1. V_Ga near the HfO2/GaAs(110) interface, 3.3 Å into the GaAs from interface 2, the lower (110) face of GaAs against HfO2, at a site bonded to 4 As, Fermi level at the VBM of GaAs, against α-Ga: HSE06 (remark: one site in one model; a broken-symmetry spin state; a hybrid's energy for a metal is a doubtful reference; not checked against measurements) formation energy (q = -1) 3.82 eV